First-principles data

Tc on Hf's site in monoclinic HfO2 (space group P21/c) (net spin 3 μB at charge 0 and 2 μB at charge -1) was studied in DD-r2SCAN (remark: from an extrapolated curve; such barriers missed their lab check, and real ones can be far lower), where its classical electron-capture energy barrier from the crossing of the configuration-coordinate curves, initial charge 0 equals 0.49 eV.